Calculated properties

bare monoclinic ZrO2(-111), surface Zr atom (bonded to 6 O, and to O of the adsorbate; 1.4 Å below the adsorbate-free surface's top heavy atom; one of 2 alike) beside reacted EtCOOH (split into C3H5O2 (on Zr) and H (on O)), coverage 0.75 per nm² by r2SCAN ΔSCF on r2SCAN+rVV10 geometries (remark: its lab check passed, but had no case like this; its calibration, in a metal, may not carry over; other products may be lower; less sure for a transition metal in a compound) -> binding energy Eb of the zirconium 3d5/2 level with respect to the vacuum level of the surface without adsorbates (calibrated to one measured line) 186.71 eV